{"formula": "reconstructed amorphous InGaZnO₄ with OH, then OH replaced by Cl at 5.2 per nm²", "case": "recoil ejection of GaCl from the surface, kick along the outward normal to the group GaCl as a whole with ligands that it shared with its neighbours, which has 3 Ga-O and 1 Cl-In bonds to the surface and whose Ga lies 3.27 Å below the highest atom, 1.16 nm² cell at 0 K", "xc": "r2SCAN molecular dynamics", "remark": "not checked against measurements; a learned potential made the glass", "estimated outward kinetic energy of the ejected GaCl after a recoil of 15.49 eV [eV]": 1.60}